At the DFT (PBEsol) level, GaB2As3 (Cm) (remark: doubtful: it relaxed to a cell whose proportions differ from the given one's by over 8%) shows a bulk elastic modulus of 109 GPa.
At the HLE16 level, indium incorporated on the hafnium sublattice in RaSrHfSnO6 (F-43m) (site fraction 1/4) (remark: doubtful) shows a cell spin magnetic moment of 0.344 μ_B and a largest local spin magnetic moment μ_spin of 0.034 μ_B.
At the AM05 level, Au12AgZn3 (P4/mmm) shows a DOS near E_F (about ±0.4 eV) of 0.281 states/eV per atom.
According to DFT-LDA, Ta4FeZn (P4/mcc) has a DOS near E_F (about ±0.4 eV) of 1.078 states/eV per atom.
At the PBEsol+D3(BJ) level, the (010) surface of Ga5PAs2Sb2 (Cm) (6.1 Å film) shows an IP of 4.93 eV.
According to r2SCAN meta-GGA, strontium trisulfide (P-421m) has a computed E_g of 1.90 eV.
According to r2SCAN meta-GGA, a (11-20) slab of ordered K0.5Na0.5CdSb (P-3m1) (t_film = 9.6 Å) has a surface energy of 0.32 J/m2.
At the HSE06 hybrid DFT level, a neutral gold-on-zinc antisite defect (site 1 of 3) in Ba2Au3Zn4Ge (P-4m2) (30-atom cell, chemical potentials of the pure elements) (remark: doubtful: it includes the strain energy of another functional's geometry) shows an E_f of -0.04 eV.
According to HSE06 hybrid DFT, the (10-10) surface of Sc3IrGa2Al3 (P-62m) (17.2 Å film) has a DOS near E_F (about ±0.2 eV) of 0.335 states/eV per atom.
According to DFT (PBEsol), nickel incorporated on the iron sublattice in L12 FePd3 (Pm-3m) (Ni doping level: 25%) has a DOS near E_F (about ±0.4 eV) of 1.121 states/eV per atom, a near-E_F spin polarization of -35.93 %, a cell spin magnetic moment of 13.69 μ_B and a largest local spin magnetic moment μ_spin of 3.284 μ_B.
According to HSE06 hybrid DFT, a (100) slab of Au2Cu2Sn (P4/mbm) (t_film = 10.4 Å) has a work function Φ of 4.58 eV.
At the DFT (PBEsol) level, WCo2Ga (P4/mmm) shows a DOS near E_F (about ±0.4 eV) of 0.627 states/eV per atom.
At the HSE06 hybrid DFT level, a (110) slab of Sc2NiAl (P4/mmm) (t_film = 11.3 Å) shows a DOS near E_F (about ±0.2 eV) of 0.601 states/eV per atom.
According to PBEsol+DMFT, anti-CdI2-type dititanium oxide has a largest screened d-shell local moment in the paramagnetic phase of 0.083 μ_B and an instantaneous d-shell moment (maximum over sites) of 1.575 μ_B.
According to TM, the (100) surface of TiCu3 (Pmmn) (8.5 Å film) has a DOS near E_F (about ±0.2 eV) of 0.786 states/eV per atom.
At the DFT (PBEsol) level, a neutral vacant yttrium site in YGaGe (P3m1) (24-atom host supercell) shows a DOS near E_F (about ±0.4 eV) of 0.297 states/eV per atom.
According to HISS, Cd4AsSe2I (I-42m) has an electron band mass of 0.12 m0.
At the DFT (PBEsol) level, a (100) slab of RbKCaH4 (I4mm) (t_film = 4.4 Å) shows a surface energy of 0.27 J/m2.
At the HSE06 hybrid DFT level, neutral interstitial oxygen in HfTa3C2 (P63/mmc) (48-atom host supercell) shows a DOS near E_F (about ±0.4 eV) of 0.403 states/eV per atom.
According to PET-OMat-S (machine-learned potential), Ca2SiTe2Se2 (Cmmm) has a bulk elastic modulus of 30 GPa.
According to r2SCAN meta-GGA, AgCuTeO (P4/nmm) has an a of 3.788 Å, a unit-cell parameter c of 10.78 Å, a density of 6.764 g/cm³, a mean NN distance of 2.421 Å and a min. internuclear distance of 1.938 Å.
According to r2SCAN meta-GGA, platinum incorporated on the rhodium sublattice (next to 10 Ir and 2 Rh) in Ir5Rh3 (Cmmm) (site fraction 1/12) has a ΔE_sub of 0.33 eV.
According to HSE06 hybrid DFT, K3SiTe3 (C2/m) has a computed largest energy gap near the Fermi level of 2.635 eV and a computed gap between the highest occupied and lowest unoccupied levels of 2.635 eV.
According to N12, a (100) slab of Cs2IrCl4Br2 (I4/mmm) (t_film = 3.7 Å) has a net magnetic moment μ of 0.11 μB/atom.